Simulation summary

With r2SCAN+rVV10 with HSE06 band edges, we obtain for WSe2(0001) (P63/mmc) on TlInS2(0001) (P63/mmc) a valence offset (film less substrate) of -0.83 eV and a conduction offset (film less substrate) of -0.20 eV.

With DFT-r2SCAN, we obtain for Bi replacing Ge or Si at the interface between Ge and the Si(110) substrate (areal density 1.59 × 10¹⁴ cm⁻²) an energy relative to the main interface site (in place of Ge, in the second atomic layer of Ge) of 0.00 eV and an energy relative to the main interface site (in place of Ge, in the interior of Ge) of -0.02 eV.

With r2SCAN+rVV10 with HSE06 band edges, we obtain for an Au(111)/Sr-ended SrZrO3(010) (orthorhombic perovskite type) stack an electron barrier of 3.19 eV.

Calculations on a Sb(0001)/LaInO3(100) (orthorhombic perovskite type) stack with r2SCAN+rVV10 yield a spacing of 1.84 Å.

Calculations on SrSe(100) (Fm-3m) on Ga2O3(10-11) (R-3c) with r2SCAN+rVV10 with HSE06 band edges yield a valence offset (film less substrate) of 2.48 eV and a conduction offset (film less substrate) of 0.78 eV.

With dielectric-dependent PBE0, we obtain for an a-BaSiO3/GaN gate stack (remark: a learned potential made the glass) a calculated insulator gap of 6.905 eV.

Calculations on a film of GeO2(100) (P42/mnm) on Te(10-10) (P3121) with r2SCAN+rVV10 yield a work of separation of 0.35 J/m², a shortest distance across of 3.10 Å and an interface dipole of 1.07 eV.

Calculations on Fm-3m Au(100) on Fm-3m CrN(100) with r2SCAN+rVV10 with HSE06 band edges (remark: this method failed a lab check: a barrier's change between two metals on one substrate) yield an electron barrier of 0.51 eV and a hole barrier of 1.11 eV.